Simulation summary

orthorhombic Fe7Co (Immm) was studied in r2SCAN, where its Vzz at the Co nucleus equals 0.99 ×10²¹ V/m², its quadrupole asymmetry parameter for cobalt equals 0.64, its unsigned quadrupole coupling constant (QCC) of Co equals 10.1 MHz and its highest-frequency Co NQR line equals 2.06 MHz.
Within r2SCAN+rVV10, trigonal RbNaTaBr6 (P-31c) is found to have a Vzz at the Rb nucleus of -1.31 ×10²¹ V/m², a quadrupole asymmetry parameter for rubidium of 0.52, an unsigned quadrupole coupling constant (QCC) of Rb of 4.24 MHz, a highest-frequency Rb NQR line of 2.22 MHz, a Vzz at the Na nucleus of 0.24 ×10²¹ V/m² and a quadrupole asymmetry parameter for sodium of 0.24.
Within r2SCAN, monoclinic In2Mo2O7(SeO3)2·H2O (C2/c) is found to have a Vzz at the In nucleus of -3.07 ×10²¹ V/m², a quadrupole asymmetry parameter for indium of 0.17, an unsigned quadrupole coupling constant (QCC) of In of 57.4 MHz, a highest-frequency In NQR line of 9.54 MHz, a Vzz at the Mo nucleus of -11.9 ×10²¹ V/m² and a quadrupole asymmetry parameter for molybdenum of 0.89.
tetragonal HoTi2Ga4 (I4/mmm) was studied in r2SCAN, where its Vzz at the Ti nucleus equals -2.46 ×10²¹ V/m², its quadrupole asymmetry parameter for titanium equals 0.00, its unsigned quadrupole coupling constant (QCC) of Ti equals 14.7 MHz, its highest-frequency Ti NQR line equals 3.15 MHz, its Vzz at the Ga nucleus equals -6.55 ×10²¹ V/m² and its quadrupole asymmetry parameter for gallium equals 0.38.
monoclinic Cs3Ce2AgSe6 (C2/m) was studied in r2SCAN+rVV10, where its Vzz at the Ag nucleus equals 2.52 ×10²¹ V/m², its quadrupole asymmetry parameter for silver equals 0.66, its Vzz at the Ce nucleus equals 3.82 ×10²¹ V/m² and its quadrupole asymmetry parameter for cerium equals 0.17.
tetragonal MoNi9In2 (P4/mmm) was studied in r2SCAN, where its Vzz at the Mo nucleus equals 3.12 ×10²¹ V/m², its quadrupole asymmetry parameter for molybdenum equals 0.00, its unsigned quadrupole coupling constant (QCC) of Mo equals 1.66 MHz, its highest-frequency Mo NQR line equals 0.497 MHz, its Vzz at the In nucleus equals 0.96 ×10²¹ V/m² and its quadrupole asymmetry parameter for indium equals 0.00.
orthorhombic TaPdGe (Pnma) was studied in r2SCAN, where its Vzz at the Ta nucleus equals -5.84 ×10²¹ V/m², its quadrupole asymmetry parameter for tantalum equals 0.26, its unsigned quadrupole coupling constant (QCC) of Ta equals 448 MHz, its highest-frequency Ta NQR line equals 95.2 MHz, its Vzz at the Pd nucleus equals -2.01 ×10²¹ V/m² and its quadrupole asymmetry parameter for palladium equals 0.48.
Within r2SCAN+rVV10, orthorhombic BaSrMgP2 (Cmc2_1) is found to have a Vzz at the Ba nucleus of 12.0 ×10²¹ V/m², a quadrupole asymmetry parameter for barium of 0.57, an unsigned quadrupole coupling constant (QCC) of Ba of 68.6 MHz, a highest-frequency Ba NQR line of 36.1 MHz, a Vzz at the Sr nucleus of 6.70 ×10²¹ V/m² and a quadrupole asymmetry parameter for strontium of 0.37.